Task: estimate the TASK on r2SCAN geometries result for O-doped SiGe (F-43m, 7.3×10²⁰ cm⁻³, 3.12% of Ge sites substituted) (ordered alloy, periodic array of neutral dopants, at the undoped r2SCAN lattice, site symmetry mm2, no spin-orbit coupling) (remark: not checked against measurements).
Answer: VBM shift upon doping, with host-core alignment -0.118 eV, spectral weight retained by the valence band edge 78 %, O contribution to the valence band maximum 0.9 %, conduction-band shift ΔE$_c$ relative to the undoped crystal, aligned at the host cores -0.030 eV, CBM spectral weight 77 % and O contribution to the conduction band minimum 2.5 %

Task: estimate the r2SCAN+rVV10 on r2SCAN geometries result for the recoil ejection of In from the surface of a-InGaZnO$_4$, initially bare, with O swapped for 2 F at 7.7 nm⁻² (θ = 0° kick along the outward normal to In, anchored by 2 In-O and 4 In-F bonds, 1.78 Å below the highest atom, 1.16 nm² cell, 0 K) (remark: not checked against measurements; a learned potential made the glass).
Answer: single-point removal energy of neutral In with no geometry optimization 14.40 eV

Task: estimate the r2SCAN+rVV10 result for a Pd monomer on Ti(0001) (remark: this method missed its lab check on metal adatoms).
Answer: E$_b$ of the adatom relative to the free atom (negative = bound) -4.982 eV

Q: What does optB86b-vdW give for a bilayer of ZrSSe (S-Zr-Se from the bottom) on SnSe$_2$ in AbC BaC stacking (sites labeled bottom to top, uppercase for anions and lowercase for cations, strained to the same lattice parameter) (remark: not checked against measurements)?
A: The theoretical bandgap energy is 0.62 eV.

Task: estimate the r²SCAN result for an interstitial K atom (K$_{\mathrm{i}}$) in dysprosium oxide (Ia-3) (remark: this charge state isn't settled).
Answer: nearest-neighbour distance d$_{NN}$ of K (neighbour: O), charge 0 2.43 Å

Task: estimate the r²SCAN result for SiGe:Be (F-43m, [Be] = 1.5×10²¹ cm⁻³, 6.25% of the Ge sublattice) (ordered alloy, periodically repeated neutral dopants, lattice constants fixed at the undoped r2SCAN values) (remark: not checked against measurements).
Answer: direction-averaged linear strain of the lattice at zero stress -0.457 %, (Δa/a)/N$_{dopant}$ -3.12 Å^3 and theoretical change in E$_g$ due only to the lattice strain from the dopants -0.021 eV

Q: What does r2SCAN on r2SCAN+rVV10 geometries give for a Cl atom (bonded to Nb; Cl-Nb 2.32 Å; one of 3 alike) of intact adsorbed NbCl5 on amorphous HfO$_2$ surface with OH at an areal density of 6.7 nm⁻² (coverage 0.84 × 10¹⁴ cm⁻²) (remark: one small patch, and a learned potential made the glass; a bond of the surface opens)?
A: The ground-state partial charge on Cl from Bader analysis is -0.52 e, the Bader charge on Cl in the core-hole state, including the charge of the hole is 0.10 e, the gain in QTAIM electron population of the adsorbate due to the core hole (exaggerates the charge transfer) is 0.22 and the difference between the highest and lowest initial-state Cl 2p3/2 shifts of like atoms is 0.22 eV.

Q: What does r2SCAN ΔSCF on r2SCAN+rVV10 geometries give for a Cl atom (bonded to 2 Zn of the surface) of reacted ZrCl4 (split into Cl3F2Zr (with F2 from the slab, on O and Zn) and Cl (on Zn)) on fluorinated ZnO(10-10) surface of wurtzite, 11.9 F per nm² (coverage 0.75 × 10¹⁴ cm⁻²) (remark: not checked against measurements; the surface is metastable, as it has a lower form; other products may be lower)?
A: The chemical shift ΔE$_b$ of the chlorine 2p3/2 binding energy relative to chlorine bonded to zirconium in ZrCl$_4$ vapour is -0.25 eV, the initial-state contribution to the chlorine 2p3/2 chemical shift from chlorine bonded to zirconium in ZrCl$_4$ vapour is 0.91 eV and the Cl 2p3/2 core-level shift minus its initial-state part, relative to Cl bonded to Zr in gas-phase ZrCl$_4$ is -1.16 eV.

Q: What does rev-vdW-DF2//r2SCAN+rVV10 give for tricarbonyl(1,3-cyclohexadiene)ruthenium adsorbed on bare Cu2O(111) (coverage 0.81 per nm², reacted: split into RuC3O3 (on Cu and O) and C6H8 (on Cu), 4 Ru-C bonds opened) (remark: not checked against measurements; other products may be lower)?
A: The energy of reactive adsorption from the gas phase, negative for exothermic adsorption is -1.42 eV.

Q: What does vdW-DF2 give for O2 adsorbed on bare Ru(10-10) (coverage 1.09 per nm², reacted: split into 2 × O (on Ru), 1 O-O bond opened) (remark: the same calculation in r2SCAN+rVV10 missed its lab check; other products may be lower)?
A: The energy of reactive adsorption from the gas phase, negative for exothermic adsorption is -5.49 eV.

Q: What does rev-vdW-DF2 give for cleavage of SiH$_2$I$_2$* into SiH$_2$I* + I* on a CoSi$_2$(111) slab terminated by Si and pre-covered by 3.4 acac per nm² (1.49 nm² cell, acac: acetylacetonate) (remark: this method missed its lab check on clean surfaces' barriers; the layer has a lower arrangement that the search missed; the surface itself rearranges; counts from the reactant's rearranged layer; the top may be too high, as its layer is in a higher form than the reactant's; the barrier may be too low, as DFT didn't follow the whole path; a lower path may have been missed)?
A: The apparent activation barrier, referenced to the gas-phase reactant is 0.43 eV.

Task: estimate the r2SCAN+rVV10 result for a supported Co_3 cluster on bare IrO$_2$(110) (best structure from the search, no reaction with the substrate) (remark: this method missed its lab check; may include a change of the surface itself; rests on an intact structure that is metastable against reacting with the surface; the thin slab distorts).
Answer: energy per atom to break the cluster up completely into isolated adatoms on the surface 0.38 eV, binding energy of one atom to the rest of the adsorbed cluster, relative to an isolated adatom (positive if bound) 0.54 eV and cluster binding energy per atom with respect to atoms in vacuum (> 0 if bound) 4.41 eV

Task: estimate the RPBE//r2SCAN+rVV10 result for the reaction Ga(CH3)2* → GaCH3* + CH3* (decomposition of an adsorbed fragment; the group's CH3 moves to a surface Al atom that is three or more bonds from its site, and its Ga atom bonds to a surface N atom that is two bonds from its site) at two bonded surface atoms (Al-H and N-Ga(CH3)2) on otherwise uncovered (10-10) surface of AlN (slab model with a 1.23 nm² lateral cell) (remark: not checked against measurements).
Answer: reaction energy ΔE 0.02 eV and ΔE to the best-site product found -0.12 eV

Q: What does r²SCAN give for sodium chloride (Fm-3m) (under uniaxial tension along [100], all other stress components relaxed) (remark: past the first instability in r2SCAN)?
A: The shortest Na–Cl bond length at peak stress among bonds present in the unstrained crystal is 2.75 Å and the length of the longest original Na–Cl bond at the stress maximum is 3.25 Å.

Task: estimate the r²SCAN result for wurtzite CdSe (P63mc) with an Al-for-Cd substitution level of 1.39%, 2.4×10²⁰ per cm³ (periodic impurities in the neutral charge state, lattice vectors from r2SCAN+rVV10 before doping) (remark: not checked against measurements).
Answer: spin–orbit coupling (SOC) contribution to the Fermi level position above the conduction band bottom for rigid-band filling of the pure host to the same electron density 0.003 eV

Q: What does r2SCAN+rVV10//rev-vdW-DF2 give for cyclo[CH$_2$CH$_2$CH$_2$CH$_2$CH$_2$]* → cyclo[CH$_2$CH$_2$CH$_2$CH$_2$CH]* + H* on Al/Cu-terminated θ-CuAl$_2$(101) (remark: not checked against measurements)?
A: The energy of reaction with all species adsorbed separately is -0.04 eV.

Q: What does r2SCAN on HSE06 geometries give for the Nb-F pair (Nb$_{\mathrm{Zr}}$–F$_{\mathrm{O}}$) in monoclinic zirconia (charge 0, spin 1, on the O site with 3 Zr at a mean 2.09 Å, about C1 symmetry, nucleus: O with 3 Zr at 2.13 to 2.23 Å and 1 Nb at 2.20 Å, 2.2 Å from the atom with the most spin) (remark: in a test radical the isotropic part was over 25% off the all-electron value)?
A: The isotropic hyperfine interaction with the oxygen-17 nucleus is -1.89 MHz and the anisotropic ¹⁷O hyperfine coupling constant b (A∥ = a + 2b) is -1.79 MHz.

Q: What does HSE06 on r2SCAN geometries give for a Ga atom (bonded to 4 O; 3.57 Å from the defect) at interstitial H (charge +1; as a hydroxyl; nearest metals Ga at 2.4 Å, Ga at 2.6 Å, Zn at 2.6 Å, Ga at 2.6 Å and Zn at 3.2 Å) in amorphous oxide of Ga and Zn in the atomic ratio 2:1 (remark: such values missed their lab check; a learned potential made the glass)?
A: The ⁷¹Ga quadrupolar coupling constant C_Q is -15.2 MHz.

Task: estimate the GGA-PBEsol result for Co substituting for Ru at the Σ7 (321)[-111] symmetric tilt grain boundary in CsCl-type RuAl (1.0 solute atoms per nm²) (remark: the functionals differ on the solute's moment).
Answer: magnetic moment of the Co solute 0.00 μ_B

Q: What does r2SCAN+rVV10 on rescaled r2SCAN geometries give for an interstitial F atom (F$_{\mathrm{i}}$) in Ti$_2$AlC (P6$_3$/mmc) (F$_2$ partial pressure of 1 bar, provided no compound precipitates) (remark: not checked against measurements; beyond the dilute limit, so only a formal value)?
A: The log₁₀ c$_{eq}$ (dissolved F atoms per host atom, T = 100 °C) is 40.2, the log₁₀ c$_{eq}$ (dissolved F atoms per host atom, T = 400 °C) is 20.4 and the log₁₀ c$_{eq}$ (dissolved F atoms per host atom, T = 800 °C) is 11.3.

Q: What does r2SCAN ΔSCF give for a hydroxyl's O at an O vacancy holding two H (charge +2) in amorphous oxide of Ga and Zn in the atomic ratio 1:5 (remark: a learned potential made the glass; without the cell's charged background, about 0.2 eV higher per unit of positive charge; some sites include a lasting rearrangement of the glass)?
A: The mean O 1s binding energy of 7 sites minus that of all O atoms in the defect-free film is 1.66 eV, the O 1s chemical shift with respect to the average O 1s binding energy in the defect-free film, lowest of 7 sites is 1.11 eV and the E$_b$(O 1s, highest of 7 sites) − E$_b$(O 1s, defect-free film mean) is 2.13 eV.

Task: estimate the DD-r2SCAN result for a Cu-for-Y substitution (Cu$_{\mathrm{Y}}$) in cubic yttrium oxide (Y site, CN = 6 (O), d$_{avg}$ = 2.28 Å, M = 2 μB (q = 0), 1 μB (q = -1), metastable at q = 0) (remark: such values missed their lab check).
Answer: vertical photoluminescence energy for electron capture at charge 0 3.53 eV and vertical photoionization energy for electron emission from charge state -1 6.09 eV

Task: estimate the ωB97M-V//r2SCAN+rVV10 result for the reaction Ga* + 3 F* + Zn(C2H5)2(g) → Ga vacancy + GaF2(C2H5)(g) + ZnF(C2H5)(g) at a top Ga atom (originally bonded to 6 F) on GaF3(01-12) at its sixfold site (2.01 nm² cell) (remark: r2SCAN+rVV10 missed its lab check on which materials etch).
Answer: total reaction energy per atom removed 3.66 eV

Task: estimate the PBEsol on rescaled r2SCAN geometries result for cleavage along the (0001) plane of titanium disilicide (P6$_2$22) (C40-type, cleavage between two mixed Ti–Si planes spaced 2.19 Å apart) (remark: not checked against measurements).
Answer: work of cleavage into two relaxed (1×1) surfaces 4.00 J m-2, ideal work of separation W$_{sep}$ to create two unrelaxed surfaces 4.06 J m-2 and critical stress σ$_c$ for rigid cleavage, estimated at the r²SCAN peak-stress opening 32.9 GPa